First-principles data

Task: estimate the r2SCAN+rVV10 result for a 6-layer stack of MoS2 in AbA BcB CaC BcB CaC AbA stacking (sites lettered from the bottom, anions in capitals).
Answer: in-plane lattice constant held at the single-layer value 3.171 angstrom, dipole potential step (upper vacuum relative to lower vacuum) -166.8 mV and perpendicular 2D polarization P_⊥ (positive from bottom to top) -1.477 pC/m